With r2SCAN, we obtain for Al2RuO6 (space group No. 162) a maximum local magnetic moment of 1.17 Bohr magnetons, a volume magnetization μ_0M of 0.28 T, a magnitude of the spin polarization at the Fermi level of 100 % and an energy of the lowest non-ferromagnetic order relative to the ferromagnetic state of 21 meV per magnetic atom.
Calculations on Si5C2O14 (space group P-4n2) with PBE0 yield a ΔE_f of -2.44 eV/atom.
Calculations on Mg2B6O9ClF2(NO3) (space group No. 143) (no spin) with r2SCAN+U+rVV10 yield a theoretical VBM–CBM gap of 3.37 eV.
Calculations on PrB2O4Cl (space group No. 2) with r2SCAN+rVV10 yield a bulk modulus B of 87 GPa.